DFT results

ZrPtSi (space group Pnma) by HSE06 + SOC => undoped Seebeck coefficient with scattering by density of states (300 K) -27 μV/K, undoped Seebeck coefficient with scattering by density of states (600 K) -46 μV/K, undoped Seebeck coefficient with scattering by density of states (900 K) -48 μV/K